Computed values

Formula, Symmetry, Theory, Result
BiPd2Ca5, #140, r2SCAN, 4d-projected electron count per Pd site in the occupied bands 9.7; E_F-referenced center of mass of the occupied Pd 4d partial DOS -2.97 eV; 6s-projected electron count per Bi site in the occupied bands 1.9; E_F-referenced center of mass of the occupied Bi 6s partial DOS -11.03 eV; 6p-projected electron count per Bi site in the occupied bands 4.9; E_F-referenced center of mass of the occupied Bi 6p partial DOS -2.52 eV
IrLuSr2O6, #14, r2SCAN, 2p-projected electron count per O site in the occupied bands 5.0; E_F-referenced center of mass of the occupied O 2p partial DOS -3.73 eV
scandium vanadate, #14, r2SCAN, 3d-projected electron count per Sc site in the occupied bands 1.1; barycentre of the filled part of the Sc 3d band referenced to the valence band edge E_v -2.97 eV; 3d-projected electron count per V site in the occupied bands 2.8; barycentre of the filled part of the V 3d band referenced to the valence band edge E_v -3.70 eV; 2p-projected electron count per O site in the occupied bands 4.8; barycentre of the filled part of the O 2p band referenced to the valence band edge E_v -2.50 eV
CuIrSr2, #160, r2SCAN+rVV10, 5d-projected electron count per Ir site in the occupied bands 8.7; E_F-referenced center of mass of the occupied Ir 5d partial DOS -1.91 eV; 3d-projected electron count per Cu site in the occupied bands 9.7; E_F-referenced center of mass of the occupied Cu 3d partial DOS -3.05 eV
Ga2In6PdO8, #225, r2SCAN, 4s-projected electron count per Ga site in the occupied bands 0.5; barycentre of the filled part of the Ga 4s band referenced to the valence band edge E_v -6.76 eV; 4p-projected electron count per Ga site in the occupied bands 0.8; barycentre of the filled part of the Ga 4p band referenced to the valence band edge E_v -4.64 eV; 2p-projected electron count per O site in the occupied bands 4.9; barycentre of the filled part of the O 2p band referenced to the valence band edge E_v -3.76 eV
Pt5AgGe, P4/mmm, r2SCAN, 4p-projected electron count per Ge site in the occupied bands 2.7; E_F-referenced center of mass of the occupied Ge 4p partial DOS -4.89 eV
CuPdCo, #129, r2SCAN, 3d-projected electron count per Co site in the occupied bands 7.6; E_F-referenced center of mass of the occupied Co 3d partial DOS -3.13 eV; 4d-projected electron count per Pd site in the occupied bands 9.4; E_F-referenced center of mass of the occupied Pd 4d partial DOS -3.06 eV; 3d-projected electron count per Cu site in the occupied bands 9.8; E_F-referenced center of mass of the occupied Cu 3d partial DOS -2.55 eV
BaAg3In3, Pmmn, r2SCAN, 5p-projected electron count per Ba site in the occupied bands 6.0; E_F-referenced center of mass of the occupied Ba 5p partial DOS -13.83 eV; 4d-projected electron count per Ag site in the occupied bands 9.8; E_F-referenced center of mass of the occupied Ag 4d partial DOS -5.06 eV; 5s-projected electron count per In site in the occupied bands 1.4; E_F-referenced center of mass of the occupied In 5s partial DOS -5.32 eV